An Al vacancy in wurtzite aluminum nitride (charge 0, spin 3/2, about C3v symmetry, nucleus: Al with 4 N at 1.86 to 1.89 Å, 1.86 Å from the atom with the most spin, mean of 6 alike) was studied in PBEsol on HSE06 geometries, where its ²⁷Al quadrupolar coupling constant equals -2.95 MHz and its N↑ − N↓ in the atom's Voronoi cell equals 0.002 electrons.
F on O's site next to a vacancy of Al in α-Al2O3 in R-3c (charge -1, spin 1/2, about C1 symmetry, nucleus: Al with 6 O at 1.83 to 1.99 Å, 1.93 Å from the atom with the most spin) was studied in DD-PBE0 on HSE06 geometries, where its ²⁷Al quadrupolar coupling constant equals 3.14 MHz and its N↑ − N↓ in the atom's Voronoi cell equals -0.007 electrons.